Calculated properties

Cs$_{2}$PuCl$_{6}$ (cesium hexachloroplutonate(IV)) (space group P$\bar{3}$m1) | r²SCAN+rVV10 and HSE06 | highest polar longitudinal optical phonon frequency 294 cm⁻¹
CsF$_{5}$PdRb$_{2}$ (space group P4/mbm) | DFT (r2SCAN) | highest polar longitudinal optical phonon frequency 564 cm⁻¹
Al$_{2}$AsBi (space group I$\bar{4}$2d) | r²SCAN and r²SCAN+rVV10 | highest polar longitudinal optical phonon frequency 360 cm⁻¹
CuNiV4O12 (space group C2) | r²SCAN+U and HSE06 | highest polar longitudinal optical phonon frequency 1041 cm⁻¹
Ca$_{2}$LaNbO$_{6}$ (space group R3) | DFT (r2SCAN) | highest polar longitudinal optical phonon frequency 728 cm⁻¹
C3H4AgN3 (space group #33) | r²SCAN and r²SCAN+rVV10 | highest polar longitudinal optical phonon frequency 3262 cm⁻¹
LaO$_{6}$RhTe (space group P$\bar{3}$1c) | DFT (r2SCAN) | highest polar longitudinal optical phonon frequency 698 cm⁻¹
tetragonal gadolinium molybdate | r²SCAN and HSE06 | highest polar longitudinal optical phonon frequency 1003 cm⁻¹
MgO$_{12}$S$_{3}$Zr (space group R3c) | DFT (r2SCAN) (remark: has imaginary modes) | highest polar longitudinal optical phonon frequency 1341 cm⁻¹
Lu$_{2}$O$_{3}$ (lutetium sesquioxide) (space group R$\bar{3}$c) | DFT (r2SCAN) | highest polar longitudinal optical phonon frequency 609 cm⁻¹
Ca$_{2}$O$_{6}$VZr (space group P2$_{1}$/c) | r²SCAN+U and HSE06 | highest polar longitudinal optical phonon frequency 787 cm⁻¹
CsH (caesium hydride) (space group Cmcm) | r²SCAN and r²SCAN+rVV10 | highest polar longitudinal optical phonon frequency 748 cm⁻¹
orthorhombic perovskite CaCrO$_{3}$ | r²SCAN+U and PBEsol+U | highest polar longitudinal optical phonon frequency 676 cm⁻¹
AlPt$_{2}$SbTi$_{2}$ (space group I$\bar{4}$2d) | DFT (r2SCAN) | highest polar longitudinal optical phonon frequency 338 cm⁻¹
calcite CaCO3 (space group R-3c) | DFT (r2SCAN) | highest polar longitudinal optical phonon frequency 1560 cm⁻¹
LiO$_{8}$Sb$_{3}$ (space group P2$_{1}$/c) | DFT (r2SCAN) | highest polar longitudinal optical phonon frequency 844 cm⁻¹
BiLa$_{3}$O$_{3}$ (space group C2/m) | DFT (r2SCAN) | highest polar longitudinal optical phonon frequency 509 cm⁻¹
MnO$_{24}$P$_{6}$Sb$_{3}$ (space group P1) | r²SCAN+U and HSE06 | highest polar longitudinal optical phonon frequency 1282 cm⁻¹
rhombohedral cesium triiodogermanate | r²SCAN and r²SCAN+rVV10 | highest polar longitudinal optical phonon frequency 169 cm⁻¹
Nowotny–Juza lithium zinc nitride | DFT (r2SCAN) | highest polar longitudinal optical phonon frequency 614 cm⁻¹
Er(OH)2Cl (space group P21/m) | r²SCAN and r²SCAN+rVV10 | highest polar longitudinal optical phonon frequency 3717 cm⁻¹
BaMgO$_{2}$ (space group Cmcm) | DFT (r2SCAN) | highest polar longitudinal optical phonon frequency 699 cm⁻¹
CoCs$_{2}$F$_{6}$K (space group Immm) | r²SCAN+U and HSE06 | highest polar longitudinal optical phonon frequency 531 cm⁻¹
Lu2Cu(SO4)2(TeO3)2 (space group P-1) | r²SCAN and HSE06 | highest polar longitudinal optical phonon frequency 1235 cm⁻¹
CuF$_{6}$MgRh (space group P4$_{2}$nm) | DFT (r2SCAN) | highest polar longitudinal optical phonon frequency 521 cm⁻¹
Ba$_{2}$FInO$_{3}$ (space group P4/nmm) | DFT (r2SCAN) | highest polar longitudinal optical phonon frequency 633 cm⁻¹
Mg$_{2}$N$_{4}$PSc (space group Pmn2$_{1}$) | DFT (r2SCAN) | highest polar longitudinal optical phonon frequency 978 cm⁻¹
CaMgSe$_{4}$Sr$_{2}$ (space group P2/m) | r²SCAN and r²SCAN+rVV10 | highest polar longitudinal optical phonon frequency 272 cm⁻¹
Cu$_{3}$S$_{2}$Se$_{2}$V (space group Cmm2) | DFT (r2SCAN) | highest polar longitudinal optical phonon frequency 448 cm⁻¹
BaF$_{7}$P (space group P$\bar{1}$) | DFT (r2SCAN) | highest polar longitudinal optical phonon frequency 915 cm⁻¹
ZnBeS2 (space group I-42d) | DFT (r2SCAN) | highest polar longitudinal optical phonon frequency 595 cm⁻¹
MgMn$_{5}$O$_{8}$ (space group I$\bar{4}$m2) | r²SCAN+U and HSE06 | highest polar longitudinal optical phonon frequency 728 cm⁻¹